Calculated properties

NaAgY2S4 (Imma, No. 74) by DFT-r2SCAN → volume per atom 22.0 A^3/atom
(NO2F)2(ClF) (Pm) by DFT-r2SCAN → calculated lowest direct bandgap 3.87 eV
KNbB2O6 (Cm, No. 8) by DFT-r2SCAN → low-frequency dielectric constant 13.0
ScB (P63/mmc, No. 194) by r2SCAN+rVV10 → ΔHf -0.66 eV atom⁻¹
Rb2KH2(BH4) (P3m1, No. 156) by DFT-HSE06 → calculated band-gap energy 4.54 eV
SrAg2I4 (I422, No. 97) by r2SCAN+rVV10 → ρ 5.56 g/cm3, ΔE vs. competing phases 44 meV atom⁻¹, cohesion energy 2.96 eV atom⁻¹
Zr2TiSi (I-4, No. 82) by DFT-PBE → ρ 5.56 g/cm3, ΔE vs. competing phases 118 meV atom⁻¹, cohesion energy 6.03 eV atom⁻¹, density of states at the Fermi energy 1.28 per eV per atom
HgAs2O6 (P63/mcm, No. 193) by DFT-r2SCAN → electron density-of-states effective mass 0.22 m₀, electron effective mass in the lightest direction 0.22 m₀, electron effective mass in the heaviest direction 0.23 m₀, vertical energy gap from the conduction band edge to the next band up 2.77 eV, DOS effective mass md* for holes 13.47 m₀, hole effective mass in the lightest direction 0.84 m₀